DFT results

Crystal & Symmetry & Method & Reflectance (450 nm) [%] & Reflectance (550 nm) [%] & Reflectance (633 nm) [%] & Reflectance (650 nm) [%] \\
\hline
Zr$_6$Bi$_2$Te & Amm2 & DFT-r2SCAN & 45 & 56 & 58 & 58 \\
SrCu5Au7 & Imm2 & DFT-r2SCAN & 52 & 60 & 69 & 70 \\
MgZr$_6$Bi & Amm2 & DFT-r2SCAN & 56 & 58 & 58 & 58 \\
Au$_3$ZnGa & P2$_1$/m & DFT-r2SCAN & 74 & 77 & 78 & 78 \\
Y$_2$TiAlN & P4/mmm & DFT-r2SCAN & 47 & 47 & 50 & 50 \\
Sc$_2$Ni$_2$Ge & C2/c & DFT-r2SCAN & 48 & 48 & 52 & 53 \\
Mg$_5$Zn & Amm2 & DFT-r2SCAN & 91 & 91 & 90 & 90 \\
Sr$_2$RhCu$_2$ & Immm & DFT-r2SCAN & 49 & 54 & 55 & 56 \\
Ba2Au3AlGe4 & P-4m2 & DFT-r2SCAN & 49 & 49 & 50 & 50 \\
V$_2$WCr$_3$ & Cmmm & DFT-r2SCAN & 58 & 59 & 56 & 55 \\
TaAs2 & C2/m & DFT-r2SCAN & 48 & 48 & 46 & 46 \\
LaIr$_2$Zn$_2$B & P4/mmm & DFT-r2SCAN & 45 & 42 & 46 & 46 \\
BaMg$_6$Si$_2$ & P4/mmm & DFT-r2SCAN & 67 & 64 & 66 & 65 \\
Y$_2$Pd$_2$Cu$_{15}$ & R$\bar{3}$m & DFT-r2SCAN & 61 & 59 & 59 & 60 \\
Ba$_2$NiOsO$_6$ & Fm$\bar{3}$m & r2SCAN+U & 29 & 22 & 20 & 19 \\
LaAuBi2 & I4/mmm & r2SCAN+rVV10 & 60 & 61 & 61 & 60 \\
YSc$_5$Ni$_6$ & Cmmm & DFT-r2SCAN & 38 & 35 & 40 & 43 \\
Y$_2$BiWO$_8$ & Cmmm & DFT-r2SCAN & 14 & 17 & 15 & 15 \\
Y$_2$Rh$_2$Sn$_3$ & C2/m & DFT-r2SCAN & 48 & 48 & 51 & 51 \\
Ti$_2$CrCoIr$_2$Ga$_2$ & P$\bar{4}$m2 & DFT-r2SCAN & 51 & 50 & 48 & 48 \\
TaZn$_2$ & P6$_3$/mmc & DFT-r2SCAN & 48 & 51 & 59 & 60 \\
CaY2CuAu2In3 & Amm2 & DFT-r2SCAN & 48 & 57 & 64 & 64 \\
TbIrSi3 & I4mm & DFT-r2SCAN & 54 & 53 & 56 & 56 \\
ScCuZn$_4$ & Pmma & DFT-r2SCAN & 57 & 58 & 59 & 59 \\